Calculated properties

We ran PET-MAD-S 1.6 (machine-learned potential) on W2MoS6O3 (#65) (remark: doubtful: the cell and its end members may not have kept one structure) and found that its energy of mixing from W2MoO9 and W2MoS9 in the Cmmm structure is 4.407 meV/atom.